Computed values

Within LAK on r2SCAN geometries, an O atom (bonded to 2 In and 2 Zn at 1.93 to 2.37 Å) in amorphous In-Zn-O with In:Zn = 1:1 (defect-free, quenched sample 3) (remark: such values missed their lab check; a learned potential made the glass) is found to have a C_Q (e²qQ/h) of ¹⁷O of -1.52 MHz.